DFT results

Crystal	Case	Method	Remark	(+1/-1) charge transition level above the VBM of orthorhombic HfO<sub>2</sub> [eV]
interstitial hydrogen close to the interface of o-HfO<sub>2</sub>(100) with amorphous SiO<sub>2</sub>	on the a-SiO<sub>2</sub> side, 6.4 Å from interface 1, bonds: 1 O at charge +1, 1 Si at charge -1	TASK	one site in one model; its depth differs with its charge; the same calculation in HSE06 missed its lab check	3.57